Calculated properties

tetragonal europium iridium silicide EuIrSi3 in No. 107 by r2SCAN → single-crystal elastic constant C11 200 GPa, single-crystal elastic constant C12 66.1 GPa, single-crystal elastic constant C13 84.9 GPa, single-crystal elastic constant C33 232 GPa, single-crystal elastic constant C44 68.2 GPa, single-crystal elastic constant C66 59.2 GPa
triclinic C10H12O4 in No. 2 by r2SCAN+rVV10 → single-crystal elastic constant C44 3.7 GPa, single-crystal elastic constant C55 23.9 GPa, single-crystal elastic constant C66 5.5 GPa, single-crystal elastic constant C14 0.1 GPa, single-crystal elastic constant C15 -16.4 GPa, single-crystal elastic constant C16 0.9 GPa
CsCl-type RuZr by r2SCAN → single-crystal elastic constant C11 363 GPa, single-crystal elastic constant C12 108 GPa, single-crystal elastic constant C44 69.3 GPa
Ca2Zn3Sn6 in Cmcm by r2SCAN → single-crystal elastic constant C44 25.7 GPa, single-crystal elastic constant C55 22.5 GPa, single-crystal elastic constant C66 22.6 GPa
monoclinic LiGa(BO3)(OH)·H2O in No. 9 by r2SCAN+rVV10 → single-crystal elastic constant C11 128 GPa, single-crystal elastic constant C12 45.7 GPa, single-crystal elastic constant C13 19.7 GPa, single-crystal elastic constant C22 135 GPa, single-crystal elastic constant C23 20.3 GPa, single-crystal elastic constant C33 29.0 GPa
orthorhombic aluminium titanate (Al2TiO5) in No. 36 by r2SCAN → single-crystal elastic constant C11 374 GPa, single-crystal elastic constant C12 168 GPa, single-crystal elastic constant C13 152 GPa, single-crystal elastic constant C22 360 GPa, single-crystal elastic constant C23 92.0 GPa, single-crystal elastic constant C33 350 GPa
orthorhombic Mg-Cu-Au compound MgCu5Au6 in No. 71 by r2SCAN → single-crystal elastic constant C44 69.2 GPa, single-crystal elastic constant C55 13.6 GPa, single-crystal elastic constant C66 68.4 GPa
C2H3Cl3 in Pnma by r2SCAN+rVV10 → single-crystal elastic constant C44 7.1 GPa, single-crystal elastic constant C55 3.3 GPa, single-crystal elastic constant C66 6.6 GPa